Simulation summary

Formula & Space group & Case & Functional & Result \\
\hline
FeIn(BO3)2 & R-3 & (10-14) surface, ending in O over O and FeInB2O2 & r2SCAN+U & outer atoms move out from slab middle (O) -0.02 Å \\
tetragonal PbTiO$_3$ & P4mm & (110) facet, outermost layer half a plane of O, subsurface PbTiO & r²SCAN & outer atoms move out from slab middle (O) -0.14 Å \\
IrCuZn2 & P4/mmm & (001) surface, ending in half a plane of Zn over IrCu & r²SCAN & outer atoms move out from slab middle (Zn) -0.24 Å \\
(100) tetragonal Ca4AsNSe surface & I4mm & Ca4AsNSe-terminated, with Ca4AsNSe beneath & r²SCAN & outer atoms move out from slab middle (N) -0.01 Å; outer atoms move out from slab middle (As) -0.23 Å; outer atoms move out from slab middle (Se) -0.24 Å \\
Ca2CoTeO6 & P21/c & (11-2) surface, ending in 0.5 O (out of 2 O) over half a plane of CoTe, 1.5 O (out of 2 O) and O & r2SCAN+U & outer atoms move out from slab middle (O) 0.08 Å \\
tetragonal Sr$_2$SnO$_4$ & P4$_2$/ncm & (001) facet, outermost layer 2 O, subsurface 2 Sr & r²SCAN & outer atoms move out from slab middle (O) -0.03 Å \\
orthorhombic BaMg$_4$Zn & Pmma & (101) facet, outermost layer half a plane of Mg, subsurface Ba & r²SCAN & outer atoms move out from slab middle (Mg) -0.18 Å \\
orthorhombic SrMnO$_3$ & C222$_1$ & (010) facet, outermost layer half a plane of Sr$_2$O$_2$, subsurface 2 O & r2SCAN+U & outer atoms move out from slab middle (Sr) -0.30 Å; outer atoms move out from slab middle (O) -0.20 Å \\